First-principles data

La4Al3O10 in I4/mmm, no. 139 by r2SCAN, harmonic => lowest optical phonon frequency ω_opt(Γ) in r2SCAN (< 0 if imaginary) 81 cm⁻¹, highest zone-centre mode frequency from r²SCAN, neglecting LO–TO splitting 669 cm⁻¹, ω_min at cell-doubling q-points (r2SCAN, negative if imaginary) -151 cm⁻¹, softest unstable phonon frequency calculated with the r2SCAN functional (negative, or 0 if there is none) -151 cm⁻¹, maximum phonon frequency (r2SCAN) 781 cm⁻¹
MnPtAl in P63/mmc, no. 194 by r2SCAN, harmonic => lowest optical phonon frequency ω_opt(Γ) in r2SCAN (< 0 if imaginary) 74 cm⁻¹, highest zone-centre mode frequency from r²SCAN, neglecting LO–TO splitting 340 cm⁻¹, ω_min at cell-doubling q-points (r2SCAN, negative if imaginary) 48 cm⁻¹, softest unstable phonon frequency calculated with the r2SCAN functional (negative, or 0 if there is none) 0 cm⁻¹, maximum phonon frequency (r2SCAN) 354 cm⁻¹, mean vibrational frequency from the r²SCAN functional 183 cm⁻¹
CsTa(PO4)2 in C2/m by r2SCAN+rVV10, harmonic => lowest optical phonon frequency ω_opt(Γ) in r2SCAN (< 0 if imaginary) 53 cm⁻¹, highest zone-centre mode frequency from r²SCAN, neglecting LO–TO splitting 1291 cm⁻¹, ω_min at cell-doubling q-points (r2SCAN, negative if imaginary) 29 cm⁻¹, softest unstable phonon frequency calculated with the r2SCAN functional (negative, or 0 if there is none) 0 cm⁻¹, maximum phonon frequency (r2SCAN) 1292 cm⁻¹, mean vibrational frequency from the r²SCAN functional 466 cm⁻¹
BaMg2Sb2 in P-3m1, no. 164 by r2SCAN, harmonic => lowest optical phonon frequency ω_opt(Γ) in r2SCAN (< 0 if imaginary) 72 cm⁻¹, highest zone-centre mode frequency from r²SCAN, neglecting LO–TO splitting 244 cm⁻¹, ω_min at cell-doubling q-points (r2SCAN, negative if imaginary) 43 cm⁻¹, softest unstable phonon frequency calculated with the r2SCAN functional (negative, or 0 if there is none) 0 cm⁻¹, maximum phonon frequency (r2SCAN) 266 cm⁻¹, mean vibrational frequency from the r²SCAN functional 139 cm⁻¹
YZr2N3 in P-3m1, no. 164 by r2SCAN, harmonic => lowest optical phonon frequency ω_opt(Γ) in r2SCAN (< 0 if imaginary) 140 cm⁻¹, highest zone-centre mode frequency from r²SCAN, neglecting LO–TO splitting 484 cm⁻¹, ω_min at cell-doubling q-points (r2SCAN, negative if imaginary) 91 cm⁻¹, softest unstable phonon frequency calculated with the r2SCAN functional (negative, or 0 if there is none) 0 cm⁻¹, maximum phonon frequency (r2SCAN) 523 cm⁻¹, mean vibrational frequency from the r²SCAN functional 324 cm⁻¹
LiSr2GaAs2F2 in P-4m2, no. 115 by r2SCAN, harmonic => lowest optical phonon frequency ω_opt(Γ) in r2SCAN (< 0 if imaginary) 78 cm⁻¹, highest zone-centre mode frequency from r²SCAN, neglecting LO–TO splitting 392 cm⁻¹, ω_min at cell-doubling q-points (r2SCAN, negative if imaginary) 47 cm⁻¹, softest unstable phonon frequency calculated with the r2SCAN functional (negative, or 0 if there is none) 0 cm⁻¹, maximum phonon frequency (r2SCAN) 408 cm⁻¹, mean vibrational frequency from the r²SCAN functional 198 cm⁻¹
NaSrYH6 in P3, no. 143 by r2SCAN, harmonic => lowest optical phonon frequency ω_opt(Γ) in r2SCAN (< 0 if imaginary) 42 cm⁻¹, highest zone-centre mode frequency from r²SCAN, neglecting LO–TO splitting 1171 cm⁻¹, ω_min at cell-doubling q-points (r2SCAN, negative if imaginary) 41 cm⁻¹, softest unstable phonon frequency calculated with the r2SCAN functional (negative, or 0 if there is none) 0 cm⁻¹, maximum phonon frequency (r2SCAN) 1190 cm⁻¹, mean vibrational frequency from the r²SCAN functional 644 cm⁻¹
Cu2MnSn in Fm-3m, no. 225 by r2SCAN, harmonic => lowest optical phonon frequency ω_opt(Γ) in r2SCAN (< 0 if imaginary) 124 cm⁻¹, highest zone-centre mode frequency from r²SCAN, neglecting LO–TO splitting 181 cm⁻¹, ω_min at cell-doubling q-points (r2SCAN, negative if imaginary) -31 cm⁻¹, softest unstable phonon frequency calculated with the r2SCAN functional (negative, or 0 if there is none) -31 cm⁻¹, maximum phonon frequency (r2SCAN) 212 cm⁻¹